DFT results

| compound | space group | case | theory | remark | result |
|---|---|---|---|---|---|
| trigonal LaInCN2O2 | P3m1, trigonal | - | vdW-DF3-opt1 | doubtful | harmonic mean of the directional hole effective masses 1.764 m_0 |
| cubic ScZrNi2 | Fm-3m, cubic | - | DFT-r2SCAN | without LO-TO splitting | maximum zone-center phonon frequency (no LO-TO splitting) 242 cm⁻¹ |
| tetragonal CdZn3O4 | P-4m2, tetragonal | [001] axis strained uniaxially by -0.5% | DFT-r2SCAN | - | V/N 12.8 A^3/atom |
| rhombohedral MnHfCl6 | R-3, rhombohedral | - | DFT-r2SCAN | doubtful | harmonic mean of the directional hole effective masses 1.396 m_0 |
| rhombohedral HgHfF6 | R-3, rhombohedral | - | DFT-HSE06 | - | bulk modulus 13 GPa |
| tetragonal TaNiAl2 | P4/mmm, tetragonal | - | DFT-PBEsol | - | single-crystal elastic constant C13 132.4 GPa; single-crystal elastic constant C33 223.8 GPa; single-crystal elastic constant C44 124.6 GPa; ħω_p (directional average) 4.701 eV; basal-plane Drude plasma energy ħω_p 4.976 eV; Drude plasma energy ħω_p along the c axis 4.097 eV |
| Zr3GeO8 | P-43m | - | DFT-HSE06 | - | formation energy -3.13 eV atom⁻¹ |
| monoclinic Hf3TaSe6Te2 | P2/m, monoclinic | - | MS-B86bl | - | density of states within about 0.4 eV of the Fermi energy 0.291 states/eV per atom |
| tetragonal MoGeSi | P4/mmm, tetragonal | - | DFT-r2SCAN | doubtful | electron-phonon resistivity at 300 K 22.2 μΩ cm |
| orthorhombic HfPdNiCu | Pmmm, orthorhombic | - | r²SCAN+rVV10 | - | density of states within about 0.2 eV of the Fermi energy 0.710 states/eV per atom; average band velocity magnitude at E_F 3.070 10⁵ m/s |
| tetragonal Be2CuInS4 | I-42m, tetragonal | - | PET-MAD-S 1.6 (machine-learned potential) | without LO-TO splitting | maximum zone-center phonon frequency (no LO-TO splitting) 562 cm⁻¹ |
| rhombohedral ScZn3GaSe6 | R3m, rhombohedral | - | BEEF-vdW | - | formation energy -0.86 eV atom⁻¹ |
| trigonal Sn6STe5 | P-3m1, trigonal | at p = 2 GPa | DFT-r2SCAN | - | V/N 29.7 A^3/atom |
| PdZnAs | F-43m | - | HSEsol | - | calculated electronic band gap 0.00 eV |
| MgTiGa2 | P4/mmm | +1.6% uniaxial strain along [001], other dimensions held | DFT-PBEsol | - | lowest optical phonon frequency at Γ (imaginary shown as negative) 144.8 cm⁻¹ |
| monoclinic Li4Ba3SrP4 | C2/m, monoclinic | - | DFT (LDA) | - | polycrystalline longitudinal sound velocity 4.909 km s⁻¹; isotropic aggregate V_S 2.977 km s⁻¹; elastic Debye temperature θ_D 342.5 K |